transition-state theory on r²SCAN+rVV10 gives one H2 molecule in amorphous ZrSiO4 (at one cell's bottleneck, in a ring of 5 Zr, 4 Si and 9 O atoms, centred 2.04 Å from the nearest atom of the undisturbed glass, closest contact H to O 2.17 Å) (remark: not checked against measurements; a learned potential made the glass; uncertain by an order of magnitude or more; a real film may be far more permeable) a log10 permeability coefficient (mol m⁻¹ s⁻¹ Pa⁻¹) for that cell at 25 °C, dilute gas of -26.6, a log10 permeability coefficient (mol m⁻¹ s⁻¹ Pa⁻¹) for that cell at 200 °C, dilute gas of -21.7, a log10 permeability coefficient (mol m⁻¹ s⁻¹ Pa⁻¹) for that cell at 400 °C, dilute gas of -19.2 and a log10 permeability coefficient (mol m⁻¹ s⁻¹ Pa⁻¹) for that cell at 900 °C, dilute gas of -16.6.
transition-state theory on r²SCAN+rVV10 gives one Kr atom in amorphous Al3O3N (remark: not checked against measurements; a learned potential made the glass; uncertain by an order of magnitude or more; a real film may be far more permeable; in some cells a lower path may be missing, or what the saddle joins is unconfirmed, or the top is approximate, as no saddle converged, or the gas only turns or shifts at the saddle, or one of the path's saddles is unconfirmed, so the barrier may be too low) a lg P at 25 °C (permeability P in mol/(m·s·Pa), dilute permeant, median over 5 cells) of -128.4, a lg P at 200 °C (permeability P in mol/(m·s·Pa), dilute permeant, median over 5 cells) of -86.4 and a lg P at 400 °C (permeability P in mol/(m·s·Pa), dilute permeant, median over 5 cells) of -65.0.
transition-state theory on rev-vdW-DF2 on r²SCAN+rVV10 geometries predicts that one Kr atom in a-Ga2O3 (remark: not checked against measurements; a learned potential made the glass; uncertain by an order of magnitude or more; a real film may be far more permeable; in some cells a lower path may be missing, or the barrier is only a lower bound for its path) has a lg P at 25 °C (permeability P in mol/(m·s·Pa), dilute permeant, median over 5 cells) of -95.9, a lg P at 200 °C (permeability P in mol/(m·s·Pa), dilute permeant, median over 5 cells) of -65.8 and a lg P at 400 °C (permeability P in mol/(m·s·Pa), dilute permeant, median over 5 cells) of -50.5.
transition-state theory on rev-vdW-DF2 on r²SCAN+rVV10 geometries gives one H2O molecule in amorphous Hf2Si2O5N2 (remark: not checked against measurements; a learned potential made the glass; for the intact gas, which may also react with the glass; may be too low, as a cell with no path isn't counted; uncertain by an order of magnitude or more; a real film may be far more permeable; in some cells the gas reacts beyond the saddle, or a lower path may be missing) a lg P at 200 °C (permeability P in mol/(m·s·Pa), dilute permeant, median over 4 cells) of -37.1, a lg P at 400 °C (permeability P in mol/(m·s·Pa), dilute permeant, median over 4 cells) of -30.9 and a lg P at 900 °C (permeability P in mol/(m·s·Pa), dilute permeant, median over 4 cells) of -24.6.